DFT results

BiSbSeTe2 (R3m), sheet, 2 layers by r²SCAN+D3(BJ) → theoretical lowest direct band-gap energy E<sub>dir</sub> 0.627 eV